DFT results

At the HSE06 on r2SCAN geometries level, a single Cu interstitial in densified amorphous SiO2 (EF halfway between the valence and conduction band edges) (remark: not checked against measurements; the glass is a bond-switching model) shows an energetically favored charge state of 1 e.
At the LDA level, indium and tantalum co-doped Hf0.5Zr0.5O2, antipolar orthorhombic phase (Pbca), at 12.5% and 12.5% of cation sites, respectively (cell and ions relaxed to zero stress, single Hf12Zr12In4Ta4O64 SQS cell) (remark: not checked against measurements) shows a ΔE relative to the polar Pca2_1 phase of -15.4 meV per formula unit.
According to RPBE//rev-vdW-DF2, the reaction Al(C2H5)2(Cp)* → Al(C2H5)(Cp)* + C2H5* on Al/Co-terminated CoAl(110) (remark: the program warned about an electronic state) has a forward barrier Ea,fwd, referenced to the adsorbed reactant of 0.02 eV and a saddle-point energy with respect to the gaseous reactant of -0.86 eV.
According to r2SCAN on r2SCAN+rVV10 geometries, a free-standing (110) slab of tetragonal (P42/nmc) Hf0.5Zr0.5O2 with 4 cation layers (indices based on a 3.6 × 3.6 × 5.2 Å unit cell, alternating Hf/Zr layers, 2 substitution(s) of 2 F for one O per 26 Å² on each side) (remark: not checked against measurements; the film left that phase as it relaxed, and what it became depends on the search) has a surface excess energy per unit area, averaged over the top and bottom surfaces and referenced to the crystal and free HF and H2O at 0 K of -1.705 J/m^2, a total energy referenced to the monoclinic (P21/c) bulk crystal and isolated HF and H2O at T = 0 K of -583.6 meV per cation and a magnitude of the vacuum-level step across the film of 0.00 eV.
At the r2SCAN on r2SCAN+rVV10 geometries level, a surface Ru atom (bonded to H and 9 Ru; 1.2 Å below the adsorbate-free surface's top heavy atom; one of 2 alike) beside intact adsorbed ZrCp(NMe2)3 on (2×2)-O_hcp/Ru(0001) at θ_O = 0.25 (at a coverage of 0.99/nm²) shows a ground-state Bader charge of Ru of 0.01 e and an atoms-in-molecules (AIM) charge on Ru with the core vacancy present and its charge counted of -0.27 e.
At the LDA level, tetragonal (P42/nmc) Hf0.5Zr0.5O2 with Yb on 18.8% of the cation sites and compensating vacancies on 4.69% of the O sites (stress-free, one quasi-random Hf13Zr13Yb6O61 cell) (remark: the same calculation in r2SCAN+rVV10 missed its lab check; the polar phase is strongly distorted; nearer to cubic than to tetragonal) shows a ΔE relative to the polar Pca2_1 phase of -62.3 meV per formula unit.
At the PBE0-D3(BJ)//ωB97X-D3(BJ) level, gaseous HfF2(NMe2) (name: (dimethylamido)difluorohafnium) (remark: not checked against measurements) shows an IE_v of 7.10 eV, a first adiabatic ionization energy of 6.84 eV, a vertical electron affinity (VEA) of 0.62 eV, an adiabatic electron affinity of 0.64 eV and an anion VDE of 0.71 eV.
At the PBEsol ΔSCF on r2SCAN+rVV10 geometries level, a Cl atom (bonded to Ti, and to Hf of the surface; one of 2 alike) of intact adsorbed TiCl4 on hydroxylated (-111) surface of monoclinic HfO2 with 2.3 terminal and 2.3 bridging OH groups per nm² (at a coverage of 0.76/nm²) (remark: not checked against measurements; a bond of the surface opens) shows a Cl 2p3/2 core-level shift (CLS) from the line of Cl bound to Ti in gas-phase TiCl4 of -2.15 eV.
At the r2SCAN+rVV10 level, a shorted capacitor of polar (Pca21) Hf0.5Zr0.5O2 (001) between Ta-ended TaN(111) electrodes (8 cation planes thick, ordered alloy, rock-salt TaN strained to fit the film, abrupt single-domain model, polarization counted from cubic fluorite, polarized from bottom to top, with one O moved from the film's outermost layer into the electrode at the bottom interface, one per 79 Å², neutral cell, planes counted from the interface that the polarization points away from) (remark: not checked against measurements; an electrode reconstructed; the defect is spread over several sites) shows a layer-resolved defect-induced band shift vs. EF (cation layer 1) of 0.02 eV, a layer-resolved defect-induced band shift vs. EF (cation layer 2) of 0.01 eV, a layer-resolved defect-induced band shift vs. EF (cation layer 3) of -0.01 eV, a layer-resolved defect-induced band shift vs. EF (cation layer 4) of -0.01 eV, a layer-resolved defect-induced band shift vs. EF (cation layer 5) of -0.01 eV and a layer-resolved defect-induced band shift vs. EF (cation layer 6) of -0.01 eV.
At the scalar-relativistic r2SCAN level, an isolated pair of neutral Rh and Re atoms (lowest electronic state found) shows an energy of the highest occupied orbital at an internuclear distance of 0.4 Å of -4.32 eV, an energy of the highest occupied orbital at an internuclear distance of 0.45 Å of -3.95 eV, an energy of the highest occupied orbital at an internuclear distance of 0.5 Å of -3.34 eV, an energy of the highest occupied orbital at an internuclear distance of 0.6 Å of -4.19 eV, an energy of the highest occupied orbital at an internuclear distance of 0.7 Å of -4.65 eV and an energy of the highest occupied orbital at an internuclear distance of 0.8 Å of -4.46 eV.
At the r2SCAN on HSE06 geometries level, the F_{i}–N_{C} pair in 4H-silicon carbide (4H polytype, charge +1, spin 1/2, on the quasi-cubic site of C, about Cs symmetry, nucleus: C with 4 Si at 1.87 to 1.89 Å, 4.31 Å from the atom with the most spin) (remark: this charge is never the stable one) shows a spin density integrated over the atom's Voronoi cell of 0.003 electrons.
At the HSE06 level, an O vacancy (charge +1; the missing O was bonded to 2 In, 1 Ga and 1 Zn; nearest metals Zn at 1.8 Å, In at 2.0 Å, Ga at 2.1 Å, In at 3.1 Å and Ga at 3.6 Å) in amorphous InGaZnO4 (cooled at 3 K/ps) (remark: not checked against measurements; a learned potential made the glass; it may ionize in a larger cell) shows an energy of charge state q minus the mean energy of states q−1 and q+1 (q is never stable when positive) of 1.39 eV.
According to GGA-PBEsol, Na-substituted wurtzite ZnO, 4.17% on cation sites, with 2.08% of O sites vacant to compensate (cell and ions relaxed to zero stress, single Zn46Na2O47 SQS cell) (remark: the same calculation in r2SCAN+rVV10 missed its lab check) has an in-plane optical dielectric constant (perpendicular to c) of 5.21 and an electronic contribution-only relative permittivity ε∞,33, 3 ∥ c of 5.21.
According to optB88-vdW//rev-vdW-DF2, CN-covered Al-terminated γ-TiAl(110) (A = 1.37 nm²) (remark: not checked against measurements; the surface itself rearranges; at best metastable in rev-vdW-DF2; may be far too high, as forms that rebuild the surface were set aside) has a mean formation energy per adsorbate at 14.6 per nm², referenced to CH4(g), NH3(g) and H2(g) of 1.38 eV.
At the r2SCAN+rVV10//rev-vdW-DF2 level, SiH3N(CH3)2* ⟶ SiH2N(CH3)2* + H* at the Si-terminated (011) facet of RhSi (MnP structure type, lattice constants b < a < c) (remark: not checked against measurements) shows a reaction energy at infinite separation of the adsorbed species of -0.98 eV.
At the ωB97M-V//ωB97X-D3(BJ) level, the gas-phase dissociation Ni(CO)2(NMe3)⁺ → Ni(CO)(NMe3)⁺ + CO (remark: not checked against measurements; far from the other functionals; the double hybrid and the other functionals disagree) shows a D(0 K) of 0.81 eV.
According to r2SCAN ΔSCF on r2SCAN+rVV10 geometries, a C atom (bonded to 3 H and C; one of 2 alike) of intact adsorbed acetone on bare Ir(111) (coverage 0.98 per nm²) (remark: not checked against measurements) has a core-level C 1s binding-energy shift (relative to C bonded to 3 H and C in gaseous acetone, after adding the adsorbate-free surface's work function) of -0.84 eV, an initial-state part of the C 1s shift (relative to C bonded to 3 H and C in gaseous acetone, after adding the adsorbate-free surface's work function) of 1.65 eV and a final-state (screening) part of the C 1s shift (relative to C bonded to 3 H and C in gaseous acetone, after adding the adsorbate-free surface's work function) of -2.49 eV.
At the LDA level, w-Al0.75Sc0.25N with 12.5% Ge and 4.17% compensating vacancies on the cation sublattice (cell and ions relaxed to zero stress, single Al28Sc12Ge6N48 SQS cell) (remark: not checked against measurements) shows a unit-cell parameter a of 3.217 Å and a lattice parameter c of 4.948 Å.
According to HSE06 (partly with r2SCAN force constants) + T-matrix and Boltzmann transport, As_{O} in periclase (magnesia) (uncharged, spin moment 1 μB per defect, 1e20 defects per cm³) (remark: the same calculation in r2SCAN missed its lab check; leaves out scattering by the defect's spin or reorientation) has a reduction in lattice thermal conductivity at room temperature of 39 % and an added lattice thermal resistivity Δ(1/κL) at room temperature of 12 m K/kW.
At the rev-vdW-DF2 level, the formation of MoF5* and NH2* from Mo(NH2)F5* on the Mo/N-terminated (001) facet of β-phase Mo2N (remark: this method puts whole depositions too far uphill) shows a reaction energy at infinite separation of the adsorbed species of -1.77 eV.
According to rev-vdW-DF2, adsorbed AlHCl2 on Al/Sc-terminated Al3Sc(111) has a d_min(Al_ads-Al_surf) of 2.70 Å, a smallest bond length between Al of the adsorbate and Sc of the surface of 2.82 Å, a smallest bond length between Cl of the adsorbate and Al of the surface of 2.69 Å, a smallest bond length between H of the adsorbate and Sc of the surface of 2.03 Å, a longest Al-Cl bond length in the adsorbate of 2.23 Å and an Al–H bond length in the adsorbate of 1.67 Å.
At the PBE0-D3(BJ)/SMD//B3LYP-D4 level, H3PO4-mediated In–Sb bond scission in the InSb model cluster In(OH)2(H2O)-SbH2 in water (3 extra explicit H2O, [etchant] = 1 M, incoming ligand coordinates to the metal first) (remark: this method missed its lab check; the metal has fewer neighbors than in many solids, so may react far more easily than its film; the metal may hold too few waters; ωB97M-V's barriers on metals are below measured ones) shows a Gibbs free energy barrier at 25 °C (largest rise from the reactants or any preceding minimum) of 114.4 kJ mol⁻¹ and a base-10 logarithm of the per-bond Eyring rate in s⁻¹ at 25 °C and an etchant concentration of 1 mol L⁻¹ of -7.2.
According to non-spin-polarized r2SCAN+rVV10//rev-vdW-DF2, the reaction chain-C6* → 2 CCC* on δ-Ni2Si(100) (chain-C6: a chain of bare carbon atoms) (remark: the same calculation in rev-vdW-DF2 missed its lab check; these minima needn't be the lowest) has a forward reaction barrier relative to the local minimum directly before the TS of 0.791 eV and a reverse activation barrier from the local minimum immediately after the transition state of 0.845 eV.
At the r²SCAN level, the (212) twin boundary in rutile SnO2 shows a r_min(O–O) of 2.46 Å, a minimum interatomic distance between O and Sn of 1.97 Å and a r_min(Sn–Sn) of 2.95 Å.
According to ωB97M-V//ωB97X-D3(BJ), the gas-phase abstraction RuOF4 + SiCl3 → RuOF3 + SiCl3F (remark: this method missed its lab check on transition metals' reaction enthalpies) has an enthalpy change of the reaction at 298 K of -378.8 kJ mol⁻¹, a reaction free energy ΔG at 100 °C and 1 bar of -387.9 kJ mol⁻¹, a reaction free energy ΔG at 200 °C and 1 bar of -390.2 kJ mol⁻¹, a reaction free energy ΔG at 300 °C and 1 bar of -392.5 kJ mol⁻¹ and a reaction free energy ΔG at 400 °C and 1 bar of -394.7 kJ mol⁻¹.
At the RPBE-D3//r2SCAN+rVV10 level, OH adsorbed on hydroxylated α-Al2O3(0001), with 15.3 bridging OH per nm² (molecular adsorption, coverage 0.73 nm⁻²) (remark: not checked against measurements; at best metastable, as a reacted form is lower in r2SCAN+rVV10) shows a ΔE_ads (negative means binding) of -0.57 eV.
At the RPBE//rev-vdW-DF2 level, MoCl4* dissociation to MoCl3* + Cl* at the (110) surface of molybdenum (remark: this method puts whole depositions too far uphill) shows a reaction energy at infinite separation of the adsorbed species of 0.02 eV.
At the rev-vdW-DF2 level, Li_ad on free-standing ML 2H-WSe2 shows a stable charge state at midgap Fermi level of 1 e.
At the ωB97M-V//ωB97X-D3(BJ) level, the gas-phase ion-pair formation e⁻ + Ge(O)H → GeO⁺ + H⁻ + e⁻ (remark: not checked against measurements; unsure, as CCSD(T) disagrees) shows a 0 K thermochemical threshold energy of 10.54 eV.
At the r²SCAN level, the APB on (110) in InAs (indium(III) arsenide) [#216] (translated parallel to the fault from the ideal position, 2×10²⁰ valence-band holes per cm³) shows an expansion normal to the fault plane of 0.032 Å.
At the rev-vdW-DF2//r2SCAN+rVV10 level, HfCl4 adsorbed on a full inhibitor layer of (dimethylamino)trimethylsilane (bound by SiMe3(NMe2) + H* → SiC3H9* + C2H7N; 2.7 per nm²) on amorphous MoO3 with 4.1 OH per nm² (a model of molybdenum's native oxide) (1.46 nm² cell) (remark: not checked against measurements; one patch of a glass that a learned potential made) shows a molecular ΔE_ads (negative for binding) of -0.76 eV.
At the scalar-relativistic ωB97M-V level, a single gas-phase pair of neutral Mo and Re atoms (lowest-energy state found, with respect to the isolated atoms) (remark: not checked against measurements) shows a pair interaction energy at an interatomic distance of 0.8 Å of 632.4 eV, a pair interaction energy at an interatomic distance of 0.9 Å of 372.2 eV and a pair interaction energy at an interatomic distance of 1 Å of 220.5 eV.